crystal  space group  case  method  remark  result
amorphous 1:3:2 indium-gallium-zinc oxide  -  Ga atom (neighbours O at 1.82, 1.84 and 1.86 Å; H at 1.60 Å; nearest metal Zn at 2.99 Å; 1.6 Å from the defect) at an O vacancy with one H 2.2 Å away (charge -1; as H on metal; the missing O was bonded to 3 Ga; the metals nearest to the vacant site are Ga at 1.6 Å, Ga at 1.6 Å, Ga at 2.5 Å, Ga at 3.2 Å and Ga at 3.3 Å)  r²SCAN  not checked against measurements; a learned potential made the glass; metals trap two of the electrons, and in HSE06 such forms are almost never as stable as charge +1; without the cell's charged background, about 0.2 eV higher per unit of positive charge; with the core hole its sign may differ  initial-state Ga 1s binding-energy shift (relative to its element's mean in the defect-free film) -0.13 eV; initial-state Ga 1s binding-energy shift (relative to the same atom without the defect) -0.40 eV
zinc-blende CdTe  -  substitutional indium impurity at the cadmium site adjacent to a tellurium vacancy, charge +1, atom: Cd with 3 Te at 2.76 to 2.77 Å, 3.5 Å from the defect  HSE06 ΔSCF on r²SCAN geometries  such values missed their lab check, which had only other elements  core-level Cd 3d binding-energy shift (relative to the perfect crystal) 0.73 eV
gas-phase ligand exchange MoHCp(CO)3 + SiH3N(CH3)2 → Mo(N(CH3)2)Cp(CO)3 + SiH4  -  -  ωB97X-D3(BJ)  -  Mo-N distance (new bond in the first product) 2.10 Å; Mo-N Mayer bond order (new bond in the first product) 0.72; Hirshfeld charge on the Mo in the first product 0.40 e; Si-H distance (new bond in the second product) 1.48 Å; Si-H Mayer bond order (new bond in the second product) 0.96; Hirshfeld charge on the Si in the second product 0.29 e
aqueous cleavage of the Hf-O bond of HfF3-OSi(OH)3 (a cluster model of a silicate of Hf) by water  -  pure-water hydrolysis, 3 explicit water molecules added  ωB97M-V/SMD//B3LYP-D4  this method missed its lab check; includes the metal's uptake of water; the metal may hold too few waters; forms with a further bridge, which can be much lower, were left out  Gibbs energy of the transition state relative to the separated reactants (Hf-O breaks, 25 °C) -33.1 kJ/mol
an extra Rh atom in amorphous La2Si2O7  -  mean over cells' lowest sites  PBEsol on r²SCAN geometries  not checked against measurements; a learned potential made the glass  transition level above valence band (+3/+2) 1.09 eV; transition level above valence band (+2/+1) 1.43 eV; transition level above valence band (+1/0) 2.52 eV; transition level above valence band (0/-1) 2.61 eV
Ga7AlAs8  F-43m, #216  substitutional silicon impurity at the aluminum site, atomically ordered alloy  DD-RSH-CAM  this method missed its lab check  highest stable charge 1 e; lowest stable charge 0.00 e
Au in place of Cu at a Σ5 symmetric tilt grain boundary in FCC Cu (boundary plane (210), tilt axis [001])  -  GB doped with 1 Au per 0.14 nm², tension along z (GB normal) at 0 K, ε_xx = ε_yy = 0, 30-site bicrystal, min. width 3.6 Å, inter-GB distance 12 Å, ε_zz referred to the undoped bicrystal length, σ_zz > 0 for tension  RPBE  not fully relaxed  normal stress (at 21.75% strain) 9.7 GPa; normal stress (at 22.5% strain) 10.2 GPa; normal stress (at 24% strain) 10.2 GPa; normal stress (at 27% strain) 10.3 GPa; normal stress (at 30% strain) 9.6 GPa
pre-reaction complex for the gas-phase abstraction reaction Pt(CH3)2(CO)2 + NH2 → Pt(CH2)(CH3)(CO)2 + NH3  -  2S+1 = 2  ωB97X-D3(BJ)  -  C-H distance (bond that the reaction breaks) 1.10 Å; C-H Mayer bond order (bond that the reaction breaks) 0.95; N-H distance (bond that the reaction forms) 2.70 Å; N-H Mayer bond order (bond that the reaction forms) 0.00
otherwise H-terminated diamond (110) surface  -  reaction C2H4(g) → C2H4* (addition to dangling bonds; one C atom bonds to the bare site) at a bare C atom, H adsorbed on a neighbouring C atom, 1.07 nm² slab cell  HSE06-D3(BJ)//r²SCAN+rVV10  not checked against measurements  adsorption energy before reaction (negative if bound) -0.23 eV; reaction energy (from the separated reactants to the product) -0.13 eV
the second transition state in the aqueous cleavage of the Ge-Si bond of Ge(SiH3)2(OH)-SiH3 (a cluster model of SiGe) by F⁻ with NH4⁺  -  3 further explicit waters, etchant at 1 mol/L, its parts already together, direct path with no adduct; at this point: H transfer  ωB97M-V/SMD//B3LYP-D4  -  intrinsic atomic orbital charge on the central Ge 0.86 e; intrinsic atomic orbital charge on the leaving Si -0.03 e
wurtzite GaN  P63mc, #186  substitutional lead impurity at the gallium site, charge 0, spin 1/2, about C3v symmetry, nucleus: Pb with 4 N at 2.23 to 2.25 Å, part of the defect, 2.25 Å from the atom with the most spin  DD-PBE0 on HSE06 geometries  the isotropic part lacks core polarization  isotropic ²⁰⁷Pb hyperfine coupling a 24221 MHz; axial ²⁰⁷Pb hyperfine coupling b (A∥ = a + 2b) -2.88 MHz
amorphous Ga-Zn-O with Ga:Zn = 1:5  -  O atom (bonded to 4 Zn; 3.96 Å from the defect) at an O vacancy (charge 0; the missing O was bonded to 2 Ga and 1 Zn; nearest metals Ga at 1.3 Å, Ga at 1.5 Å, Zn at 2.6 Å, Zn at 3.1 Å and Zn at 3.1 Å)  LAK on r²SCAN geometries  such values missed their lab check; a learned potential made the glass  quadrupole coupling C_Q of ¹⁷O 1.15 MHz
HfSiO4 (amorphous)  -  reaction Hf-O + H2S → Hf-SH + H-O of one molecule with one Hf-O bond, single site chosen for a low-energy product: bond length 1.97 Å, Hf under attack with 6 O neighbors, departing O with 2 Hf neighbors and a bond angle of 107°  r²SCAN on r²SCAN+rVV10 geometries  not checked against measurements; a learned potential made the glass; other bonds change too; the search is unsure in glasses with a metal  energy of the molecule beside the bond before it reacts (relative to the free gas and the empty glass) -0.66 eV
aqueous-phase water attack that cleaves the Si-O bond of a low-k carbon-doped oxide model (the Si(CH3)(OH)2-OSiH3 cluster)  -  2 additional explicit water molecules, pure water, associative mechanism  r²SCAN-D4/SMD//B3LYP-D4  this method missed its lab check  Gibbs energy barrier at 25 °C (largest rise from the reactants or any minimum reached first) 99.4 kJ/mol; log10 of the Eyring rate per bond in s⁻¹ (25 °C, in pure water) -4.6
hydroxylated m-ZrO2(-111) at a bridging OH coverage of 4.5 nm⁻²  -  surface O atom (bonded to Zr, and to Ti of the adsorbate; accepting an H bond from O; 0.4 Å above the adsorbate-free surface's top heavy atom) beside the adsorbed product of the step O-H* + Ti(NMe2)4 → O-Ti(NMe2)3* + HNMe2, θ = 0.75 nm⁻²  r²SCAN on r²SCAN+rVV10 geometries  the product may have lower forms  Bader charge of O (ground state) -1.15 e; Bader charge of O (with the core hole, counting its charge) -0.73 e
monolayer ZrS2 on a polar monolayer of CuInP2Se6  -  √3×√3 on 1×1 cells, rotated by 30°, the polar layer strained to fit, the polar layer's dipole towards ZrS2, which lies on its side with the Cu  rev-vdW-DF2  not checked against measurements; rough, as the gap is nearly or fully closed  electrostatic potential step (vacuum above minus below) 0.121 V
reaction Al(CH3CH(CH2)CH3)Cl2* → Al(CH3CH(CH2)CH3)Cl* + Cl* on Al-terminated D023-ZrAl3(110)  -  -  optB88-vdW//rev-vdW-DF2  this method puts whole depositions too far uphill  reaction energy (each species adsorbed separately) 0.03 eV
β-Si3N4(0001), surface coverage 6.0 NH2 nm⁻² and 6.0 NH nm⁻²  -  reaction N-H* + SbCl3 → N-SbCl2* + HCl (first ligand exchange), surface cell area 1.50 nm²  r²SCAN+rVV10  -  zero-point correction to the adsorption energy before reaction 0.02 eV; zero-point correction to the reaction energy (from the separated reactants to the separated products) -0.13 eV
N2H4* → 2 NH2* on O-precovered Ru(0001) (5.9 O/nm²)  -  1.02 nm² surface supercell  r²SCAN+rVV10//rev-vdW-DF2  the same calculation in rev-vdW-DF2 missed its lab check on clean surfaces' barriers  activation barrier from the adsorbed reactant 0.51 eV; reverse activation barrier from the separately adsorbed products 1.55 eV; energy of the transition state less that on the clean surface, both relative to the gas 0.03 eV
Rh2Si  Pnma, #62  Co2Si-type cell with c > a > b, [100] shear loading on (010), otherwise stress-free  r²SCAN  -  distance between the Rh-Rh neighbours that the load stretches most (at 14% shear strain) 3.090 Å; distance between the Rh-Rh neighbours that the load stretches most (at 15.8% shear strain) 3.156 Å; distance between the Rh-Rh neighbours that the load stretches most (at 17.5% shear strain) 3.215 Å
Si on Al's site near the interface of amorphous Al2O3 on amorphous SiO2  -  4.9 Å into the amorphous Al2O3 from interface 2, at a site bonded to 5 O  HISS  one site in one model; includes a wider rearrangement of the stack; involves a charge at which the stack's own anions bond to each other; the same calculation in HSE06 missed its lab check  effective correlation energy U (charge +2) -0.62 eV
GaN in the flat-layer P6_3/mmc-type hexagonal structure (planarity imposed), with Be on 25% and Zr on 25% of cation sites  -  fully relaxed Ga24Be12Zr12N48 supercell, one special quasi-random structure  PBEsol  not checked against measurements  lattice constant a 3.321 Å; lattice constant c 4.706 Å
zinc-blende ZnS  -  substitutional lead impurity at the zinc site, overall spin moment 1 μB when the defect charge is +1, 0 μB when it is 0  r²SCAN  such barriers missed their lab check, and real ones can be far lower  classical capture barrier from the configuration-coordinate curves (electron capture at charge +1) 1.38 eV; Marcus capture barrier (electron capture at charge +1) 1.81 eV; classical capture barrier from the configuration-coordinate curves (hole capture at charge 0) 0.10 eV; Marcus capture barrier (hole capture at charge 0) 0.07 eV
a single Cu adatom at a close-packed step of Nb(110)  -  -  PBEsol  the same calculation in r2SCAN+rVV10 missed its lab check on metal adatoms  adsorption energy at the step's foot, from the free atom (negative if bound) -4.233 eV
amorphous In-Ga-Zn oxide (In:Ga:Zn = 3:2:1)  -  O atom (bonded to 2 In, 1 Ga and 1 Zn; 3.98 Å from the defect) at interstitial H (charge +1; as a hydroxyl; nearest metals In at 2.4 Å, In at 2.6 Å, Ga at 3.0 Å, In at 3.1 Å and In at 3.3 Å)  r²SCAN  such values missed their lab check; a learned potential made the glass  quadrupole coupling C_Q of ¹⁷O 2.89 MHz; field-gradient asymmetry η 0.45
hydroxylated α-Al2O3(0001) (15.3 bridging OH/nm²)  -  band of the symmetric Al-O stretch of OH bonded to two Al and Hf (mixed with the symmetric Hf-O stretch of OH bonded to Hf; one mode per cell) at the reacting site before the step O-H* + O-Hf(OH)3* → (O)2Hf(OH)2* + H2O (earlier: HfCl4 binds at O-H and loses Cl as HCl, then H2O replaces the grafted group's Cl with OH, releasing HCl (three times)), 1.4 nm² supercell  rev-vdW-DF2  such values missed their lab check in r2SCAN+rVV10; less sure, as it couples to atoms that were held  harmonic wavenumber 606 cm-1
dissociation of adsorbed PF2 into adsorbed PF and F on Rh(100)  -  -  rev-vdW-DF2  not checked against measurements  reaction energy (each species adsorbed separately) -0.61 eV
gaseous GaCp  -  name: (cyclopentadienyl)gallium  binary-encounter-Bethe (BEB) theory on G0W0 levels//ωB97X-D3(BJ)  this method missed its lab check  peak total electron-impact ionization cross section 15.5 Å²
the Si vacancy on Pd-terminated Fe2P-type Pd2Si(11-20)  -  ideal cut, lowest-energy termination  RPBE  not checked against measurements; its lowest form is Pd vacancy plus Pd on Si's site; this ideal face wouldn't be stable in equilibrium; the crystal distorts easily, so it may depend on the cell  effective formation energy (against the bulk, stoichiometric crystal at 300 °C) 0.82 eV
slab of Pca2_1 Hf0.5Zr0.5O2(001) in contact on both sides with the Si face of short-circuited CoSi2(001) electrodes  -  8 cation planes thick, ordered alloy, fluorite-type CoSi2 strained to fit the film, abrupt single-domain model, polarization counted from cubic fluorite, with 1/2 N added for each outermost cation at its top interface, polarized away from the top interface  HSE06 band edges on the r²SCAN+rVV10 line-up  this method missed its lab check; the electrode is strained by up to 5.1%  electron barrier (interface that the polarization points away from) 1.62 eV; electron barrier (interface that the polarization points toward) 1.95 eV; hole barrier (interface that the polarization points away from) 4.12 eV; hole barrier (interface that the polarization points toward) 3.78 eV
reaction 13 Al(C2H5)3(g) + 5 Ni(CH2CHCH2)2(g) → Ni5Al3(s) + 10 Al(CH2CHCH2)(C2H5)2(g) + 19/2 C2H4(g) + 19/2 C2H6(g)  -  -  ωB97M-V with measured sublimation enthalpies and rev-vdW-DF2's formation energy of the solid  this method missed its lab check  reaction enthalpy at 298 K -10.53 eV
amorphous 2:1:3 indium-gallium-zinc oxide  -  In atom (with a share of the trapped electrons; neighbours O at 2.15, 2.22, 2.23 and 2.39 Å; nearest metal Zn at 2.69 Å; 3.71 Å from the defect) at an O vacancy (charge 0; the missing O was bonded to 3 In and 1 Zn; nearest metals In at 2.2 Å, In at 2.3 Å, Zn at 2.4 Å, Zn at 3.2 Å and Zn at 3.2 Å)  HSE06 on r²SCAN geometries  such values missed their lab check, which had only other elements; a learned potential made the glass; it may ionize in a larger cell; includes a lasting rearrangement of the glass  quadrupole coupling C_Q of ¹¹⁵In -268 MHz; field-gradient asymmetry η 0.67